The vacancy–Cl complex (v_{C}–Cl_{C}) in 4H-silicon carbide (4H polytype, charge +2, spin 1/2, on the quasi-cubic site of C and the quasi-cubic site of C, about C1 symmetry, nucleus: Si with 3 C at 1.87 to 1.90 Å and 1 Si at 2.65 Å, with the most spin) was studied in DD-PBE0 on HSE06 geometries, where its ∫(ρ↑ − ρ↓) dV over the atom's Voronoi cell equals 0.240 electrons.
Within PBEsol on HSE06 geometries, N on O's site next to N on O's site in monoclinic HfO2 (space group P21/c) (charge -1, spin 1/2, on the O site with 4 Hf at a mean 2.20 Å and the O site with 4 Hf at a mean 2.20 Å, about Ci symmetry, nucleus: Hf with 5 O at 2.05 to 2.26 Å and 2 N at 2.11 to 2.25 Å, 2.11 Å from the atom with the most spin, mean of 2 alike) (remark: this charge is never the stable one) is found to have a ∫(ρ↑ − ρ↓) dV over the atom's Voronoi cell of 0.008 electrons.
A vacancy of Si in alpha-quartz SiO2 (space group P3221) (charge -3, spin 1/2, about C1 symmetry, nucleus: Si with 4 O at 1.61 to 1.62 Å, part of the defect, 3.88 Å from the atom with the most spin) was studied in PBEsol on HSE06 geometries (remark: HSE06, which gave the structure, may spread the hole too far), where its ∫(ρ↑ − ρ↓) dV over the atom's Voronoi cell equals 0.000 electrons.
Se on Si's site next to a vacancy of Si in diamond cubic Si (space group Fd-3m) (charge 0, spin 1, about C3v symmetry, nucleus: Si with 3 Si at 2.35 to 2.37 Å, with the most spin, mean of 3 alike) was studied in r2SCAN on HSE06 geometries (remark: the ground state is unsure), where its ∫(ρ↑ − ρ↓) dV over the atom's Voronoi cell equals 0.372 electrons.